## adsorbate-free W(110), surface W atom (bonded to 10 W, and to C of the adsorbate; level with the adsorbate-free surface's top heavy atom; one of 2 alike) beside reacted GaMe3 (split into CH3Ga (on W) and 2 × CH3 (on W)), coverage = 0.88/nm2
r2SCAN ΔSCF on r2SCAN+rVV10 geometries results
remark: its lab check passed, but had no case like this; other products may be lower
core-level W 4f7/2 binding energy (from the Fermi level, calibrated to one measured line): 31.20 eV
core-level W 4f7/2 binding-energy shift (relative to the substrate's own line): -0.19 eV
initial-state part of the W 4f7/2 shift (relative to the substrate's own line): -0.09 eV
final-state (screening) part of the W 4f7/2 shift (relative to the substrate's own line): -0.10 eV